First-principles data

r²SCAN+rVV10 run on CF2 adsorbed on Si(111), with one Cl on each top Si atom, coverage 0.87 per nm², intact (remark: at best metastable, as a reacted form is lower in r2SCAN+rVV10) finished: smallest interatomic distance between non-bonded adsorbate C and surface Cl atoms = 3.21 Å, largest change in C-F bond length on adsorption = 0.000 Å